## (101)-oriented alpha-cristobalite SiO2 with 4.9 Q3 Si-OH surface sites per nm², band of the Si-O stretch of OH bonded to Si (mixed with the motion of the slab's own bonds; one mode per cell) at the reacting site after the step O-HfCl3* + H2S → O-HfCl2(SH)* + HCl (earlier: HfCl4 binds at O-H and loses Cl as HCl), slab model with a cell area of 1.6 nm²
r²SCAN+rVV10 results
remark: not checked against measurements; the product may have lower forms
IR intensity per cell with the field normal to the surface: 53 km/mol

## otherwise H-covered Si(110), band of the Si-H stretch of SiH bonded to three Si (2 modes per cell) at the reacting site before the step SiH2Cl2(g) → SiHCl2* + H* (at two bonded surface atoms (bare Si and bare Si)), 1.3 nm² cell
r²SCAN+rVV10 results
remark: not checked against measurements; this method's intensities are noisy on Si and Ge, and weak ones by twofold or more
IR intensity per cell with the field normal to the surface: 21 km/mol